First-principles data

Q: What does RPBE give for a vacant Hf site on the Al/Hf-terminated (001) facet of HfAl (structure type CrB) (ideal bulk-truncated surface) (remark: not checked against measurements; its lowest form is Al vacancy plus Al on Hf's site; this ideal face wouldn't be stable in equilibrium)?
A: The effective formation energy at 300 °C relative to the stoichiometric bulk crystal is 0.69 eV.